{"formula": "ordered NiGa0.25Al0.75", "sg": "R3, rhombohedral", "xc": "r2SCAN", "d_NN(Ni–Al) [Å]": 2.39, "d_NN(Ni–Ga) [Å]": 2.39}
{"formula": "PaUO4", "sg": "P4/mmm", "xc": "r2SCAN+U", "d_NN(Pa–O) [Å]": 2.33, "d_NN(U–O) [Å]": 2.41}
{"formula": "Ba2Au2Zn15", "sg": "R-3m", "xc": "r2SCAN", "Zn–Zn nearest-neighbor distance [Å]": 2.62, "d_NN(Au–Zn) [Å]": 2.80, "d_NN(Ba–Au) [Å]": 3.19}
{"formula": "Sr6In2ON", "sg": "Fm-3m", "xc": "r2SCAN+rVV10", "d_NN(Sr–N) [Å]": 2.59, "d_NN(Sr–O) [Å]": 2.63, "d_NN(Sr–In) [Å]": 3.69}
{"formula": "BaSrCdBiSb", "sg": "Cmc21, orthorhombic", "xc": "r2SCAN+rVV10", "d_NN(Cd–Sb) [Å]": 2.90, "d_NN(Cd–Bi) [Å]": 3.11, "d_NN(Sr–Sb) [Å]": 3.29, "d_NN(Ba–Sb) [Å]": 3.40}
{"formula": "SrCa2PbBr8", "sg": "P2/m, monoclinic", "xc": "r2SCAN+rVV10", "d_NN(Ca–Br) [Å]": 2.88, "d_NN(Pb–Br) [Å]": 3.00, "d_NN(Sr–Br) [Å]": 3.01}
{"formula": "RbPaTe2Cl", "sg": "P21/m, monoclinic", "xc": "r2SCAN+rVV10", "d_NN(Pa–Cl) [Å]": 2.63, "d_NN(Pa–Te) [Å]": 3.03, "d_NN(Rb–Cl) [Å]": 3.22}
{"formula": "Ca3Pd3Sn8", "sg": "C2/m", "xc": "r2SCAN", "d_NN(Pd–Sn) [Å]": 2.65, "d_NN(Ca–Sn) [Å]": 3.25}
{"formula": "VNi6Ga", "sg": "P4/mmm", "xc": "r2SCAN", "Ni–Ni nearest-neighbor distance [Å]": 2.46, "d_NN(V–Ni) [Å]": 2.46, "d_NN(Ni–Ga) [Å]": 2.49}
{"formula": "KHg2SnBr8", "sg": "P-1", "xc": "r2SCAN+rVV10", "d_NN(Hg–Br) [Å]": 2.53, "d_NN(Sn–Br) [Å]": 2.71, "d_NN(K–Br) [Å]": 3.21}
{"formula": "Fe3Cl8", "sg": "C2/m", "xc": "r2SCAN+U+rVV10", "d_NN(Fe–Cl) [Å]": 2.15}
{"formula": "La2FeO5", "sg": "Pnma, orthorhombic", "xc": "r2SCAN+U", "d_NN(Fe–O) [Å]": 1.80, "d_NN(La–O) [Å]": 2.38}